Simulation summary

crystal  symmetry  functional  magnetization M [μB/atom]
hexagonal Zr3Ti2Pt3  P6_3/mcm  r2SCAN  0.00
Cs3AgCo2Br8  P-3m1  r2SCAN+U+rVV10  0.00
Tl2MnPuCl8  P-1  r2SCAN+U  0.75
Cs3Sc3PaSe8  R-3m  r2SCAN+rVV10  0.00
La3TiAl8  R3m  r2SCAN  0.14
tetragonal V2MoRh  P4/mmm  r2SCAN  0.20
cubic Mn2CrSi  Fm-3m  r2SCAN  0.97
monoclinic KCoIrCl6  C2  r2SCAN+U+rVV10  0.33
trigonal Li2UCl6  P-31m  r2SCAN+U  0.22
hexagonal ordered Ti3Ga0.5Al0.5  P-6m2  r2SCAN  0.00
Mn3Fe2RhAs3  Amm2  r2SCAN  1.61
orthorhombic BaGdCuTeSe2  Cmcm  r2SCAN+rVV10  0.00
tetragonal Ni9SnSi2  P4/mmm  r2SCAN  0.04
Ca8Al3  P-1  r2SCAN  0.05
monoclinic Na2Mn2SnS6  C2/m  r2SCAN  0.00
C20H32CoN10O8  P-1  r2SCAN+rVV10  0.04
tetragonal TlAc2CoO6  P4mm  r2SCAN+U  0.00
Na2Ca2IrO6  C2/m  r2SCAN  0.00
cubic U4Tc7Si6  Im-3m  r2SCAN  0.16
hexagonal Mn5FeGe3  P6_3/mcm  r2SCAN  0.00
monoclinic Ti5TaC4  C2/m  r2SCAN  0.00
ScMn11B  P1  r2SCAN  0.00
rhombohedral Cu3Co3S8  R-3m  r2SCAN  0.00
RbVBr3  P63cm  r2SCAN+U+rVV10  0.00